Potassium diffusion via vacancies in RuTi in Pm$\bar{3}$m (substituting for Ru, as a complex with a vacant Ru site) was studied in optB86b-vdW on r2SCAN geometries (remark: not checked against measurements; activation energies built on it missed their lab check), where its 3D migration barrier equals 3.96 eV and its energy of the highest solute–vacancy exchange transition state above the lowest-energy solute–vacancy pair equals 3.96 eV. Zn migration by the vacancy mechanism in Nb2N in P-31m (on Nb's site, paired with a vacancy of Nb) was studied in r2SCAN (remark: not checked against measurements; activation energies built on it missed their lab check), where its E$_m$ in the (001) plane equals 3.07 eV, its upper bound on the barrier to 3D long-range migration, E$_m$ equals 3.43 eV and its energy of the highest solute–vacancy exchange transition state above the lowest-energy solute–vacancy pair equals 0.45 eV. diffusion of the pair of substitutional P and a vacancy on Ni sites along the coincidence interface of NiAl(110) with Si-terminated 3C-SiC(111) (commensurate 10:14 interface supercell, rotated 10.9°, SiC strained 1.4%/-0.6%) was studied in r2SCAN (remark: this method missed its lab check; an idealized interface), where its activation energy for migration along [001] equals 3.20 eV. Within r2SCAN, interstitial cadmium (Cd$_{i}$) diffusion in Ti$_2$CN in I4$_1$/amd (ordered alloy) (remark: not checked against measurements) is found to have an E$_m$ along [100] of 1.77 eV, a 3D migration barrier of 2.12 eV, a transition-state solution energy of Cd, highest saddle, vs. elemental bulk Cd of 13.84 eV, a ΔE (true interstitial − most stable form, on a host atom's site) of 0.91 eV and an E$_m$ for the direct interstitial mechanism, solute never residing on a host site of 0.85 eV. Within PBEsol, diffusion of the pair of substitutional Si and a vacancy on Cu sites along the (112)[1-10] symmetric tilt grain boundary in θ-CuAl2 (remark: not checked against measurements; a path might leave an antisite behind; a lower path may exist) is found to have an activation energy for migration along [1$\bar{1}$0] of 2.14 eV, an activation energy for migration along [11$\bar{1}$] of 1.94 eV, a migration barrier along the easiest direction, referenced to bulk of 0.91 eV and a migration barrier in the easiest direction minus the bulk's, plus the segregation energy of 0.44 eV. Within optB86b-vdW on r2SCAN geometries, zinc diffusion via vacancies in HfC in Fm$\bar{3}$m (substituting for Hf, as a complex with a vacant Hf site) (remark: not checked against measurements; activation energies built on it missed their lab check) is found to have a 3D migration barrier of 5.42 eV and an energy of the highest solute–vacancy exchange transition state above the lowest-energy solute–vacancy pair of 2.59 eV. Within optB86b-vdW on r2SCAN geometries, Ca migration by the vacancy mechanism in Cu in Fm-3m (on Cu's site, paired with a vacancy of Cu) (remark: not checked against measurements) is found to have a 3D migration barrier of 0.83 eV, an energy of the highest solute–vacancy exchange transition state above the lowest-energy solute–vacancy pair of 0.83 eV and an impurity–vacancy binding energy (positive if attractive) of 0.67 eV. Interstitial iridium (Ir$_{i}$) diffusion in NbN in P$\bar{6}$m2 was studied in PBEsol on r2SCAN geometries (remark: not checked against measurements), where its E$_m$ in the (001) plane equals 1.86 eV, its upper bound on the barrier to 3D long-range migration, E$_m$ equals 2.81 eV and its transition-state solution energy of Ir, highest saddle, vs. elemental bulk Ir equals 13.25 eV. Magnesium diffusion via vacancies in IrO$_2$ in P4$_2$/mnm (substituting for Ir, as a complex with a vacant Ir site) was studied in optB86b-vdW on r2SCAN geometries (remark: not checked against measurements; a structure wasn't relaxed in its final electronic state; activation energies built on it missed their lab check), where its E$_m$ along [1$\bar{1}$0] equals 4.83 eV, its upper bound on the barrier to 3D long-range migration, E$_m$ equals 4.96 eV and its energy of the highest solute–vacancy exchange transition state above the lowest-energy solute–vacancy pair equals 3.05 eV. Interstitial zirconium (Zr$_{i}$) diffusion in WN in Pm$\bar{3}$m was studied in r2SCAN (remark: not checked against measurements; a lower path may be missing), where its 3D migration barrier equals 6.35 eV and its transition-state solution energy of Zr, highest saddle, vs. elemental bulk Zr equals 5.33 eV. Within r2SCAN, platinum diffusion via vacancies in OsAl in Pm$\bar{3}$m (substituting for Os, as a complex with a vacant Os site) (remark: not checked against measurements; an upper bound; activation energies built on it missed their lab check) is found to have a 3D migration barrier of 3.10 eV and an energy of the highest solute–vacancy exchange transition state above the lowest-energy solute–vacancy pair of 2.69 eV. Within RPBE, the Ni vacancy on Al-terminated D513 Ni2Al3(10-11) (unreconstructed surface, lowest-energy termination) (remark: the same calculation in r2SCAN missed its lab check on pure metals' adatoms; a lower path may exist) is found to have an activation energy for migration across [010] of 1.77 eV and an E$_f$ + E$_m$, diffusion ⊥ [010], stoichiometric, 300 °C of 2.09 eV. Within r2SCAN, interstitial iron (Fe$_{i}$) diffusion in Ti$_2$N in P4$_2$/mnm (remark: not checked against measurements) is found to have an E$_m$ along [001] of 0.31 eV, an upper bound on the barrier to 3D long-range migration, E$_m$ of 2.19 eV and a transition-state solution energy of Fe, highest saddle, vs. elemental bulk Fe of 4.13 eV. diffusion of the interstitial B in bulk tetragonal MoSi2 was studied in r2SCAN (remark: this method missed its lab check), where its activation barrier for migration equals 2.15 eV. Magnesium diffusion via vacancies in V$_2$N in P$\bar{3}$1m (V-site substitutional–vacancy pair, vacancy also on the V site) was studied in PBEsol on r2SCAN geometries (remark: not checked against measurements; activation energies built on it missed their lab check), where its E$_m$ in the (001) plane equals 2.86 eV, its upper bound on the barrier to 3D long-range migration, E$_m$ equals 2.86 eV and its energy of the highest solute–vacancy exchange transition state above the lowest-energy solute–vacancy pair equals 1.46 eV. Within r2SCAN, titanium diffusion via vacancies in Ni$_3$Si in Pm$\bar{3}$m (substituting for Ni, as a complex with a vacant Ni site) (remark: not checked against measurements; an upper bound; activation energies built on it missed their lab check) is found to have a 3D migration barrier of 1.17 eV and an energy of the highest solute–vacancy exchange transition state above the lowest-energy solute–vacancy pair of 0.40 eV. Interstitial titanium (Ti$_{i}$) diffusion in HfB$_2$ in P6/mmm was studied in PBEsol on r2SCAN geometries (remark: not checked against measurements), where its E$_m$ in the (001) plane equals 0.62 eV, its 3D migration barrier equals 0.63 eV, its ΔE (true interstitial − most stable form, on a host atom's site) equals 0.08 eV and its E$_m$ for the direct interstitial mechanism, solute never residing on a host site equals 0.55 eV. a single Pd adatom on the Si-terminated surface of the MnP-type PdSi(100) slab (without surface reconstruction) was studied in PBEsol (remark: the same calculation in r2SCAN missed its lab check on pure metals' adatoms; its lowest form is Pd on Si's site plus Si adatom; a lower form of the defect may exist; may not be converged with the cell's size; another, rearranged cut of this plane is lower; this ideal face wouldn't be stable in equilibrium), where its E$_m$ (∥ [010]) equals 0.33 eV, its diffusion activation energy Q = E$_f$ + E$_m$ along [010], stoichiometric crystal at 300 °C equals 0.86 eV and its migration energy in the [010] direction referenced to the lowest metastable state on the path equals 0.26 eV. Interstitial silicon (Si$_{i}$) diffusion in MoP in P$\bar{6}$m2 was studied in HSE06 on r2SCAN geometries (remark: not checked against measurements; a hybrid on so coarse a k-mesh is unreliable in a metal), where its E$_m$ along [001] equals 1.05 eV. Within RPBE on r2SCAN geometries, silver diffusion via vacancies in Mo$_2$C in Pbcn (Mo-site substitution plus Mo vacancy, a < c < b cell convention) (remark: not checked against measurements; activation energies built on it missed their lab check) is found to have a 3D migration barrier of 2.97 eV and an energy of the highest solute–vacancy exchange transition state above the lowest-energy solute–vacancy pair of 1.24 eV. diffusion of C_i along the (101) twin interface in NiSi (MnP type) was studied in RPBE (remark: not checked against measurements; some host atoms leave their sites in the lowest form), where its activation energy for migration along [010] equals 1.03 eV, its activation energy for migration along [$\bar{1}$01] equals 1.23 eV, its migration barrier along the easiest direction, referenced to bulk equals 0.13 eV and its migration barrier in the easiest direction minus the bulk's, plus the segregation energy equals -1.12 eV. Osmium diffusion via vacancies in TaN in P$\bar{6}$m2 (substituting for Ta, as a complex with a vacant Ta site) was studied in r2SCAN (remark: not checked against measurements; activation energies built on it missed their lab check), where its E$_m$ in the (001) plane equals 4.11 eV, its upper bound on the barrier to 3D long-range migration, E$_m$ equals 5.06 eV and its energy of the highest solute–vacancy exchange transition state above the lowest-energy solute–vacancy pair equals 3.71 eV. Within HSE06, vacancy-assisted diffusion of substitutional chlorine on oxygen sites in zircon-type HfSiO$_4$ (path: the lowest for long-range travel, charge +1) (remark: not checked against measurements) is found to have a migration energy ΔE$_m$ of 4.35 eV, a migration volume (positive if pressure raises the barrier) of 0.2 Å³, a biaxial strain sensitivity of the activation energy for migration, (001) plane, tension positive of -54 meV/%, a lowest (signed) strain coefficient of the migration energy among orientations, under uniaxial tension along [100] of -149 meV/% and a largest (most positive) strain coefficient of the migration energy among orientations, under uniaxial tension along [100] of 97 meV/%. diffusion of the Si vacancy along the coincidence interface of Si-terminated NiSi2(111) with Ta-terminated WC-type TaN(0001) (commensurate 7:12 interface supercell, rotated 10.9°, TaN strained -1%/-1%) was studied in PBEsol (remark: the same calculation in r2SCAN missed its lab check; an idealized interface), where its activation energy for migration along [$\bar{1}$01] equals 1.19 eV, its activation energy for migration along [1$\bar{2}$1] equals 1.19 eV, its migration barrier along the easiest direction, referenced to bulk equals -0.06 eV and its migration barrier in the easiest direction minus the bulk's, plus the segregation energy equals -0.02 eV.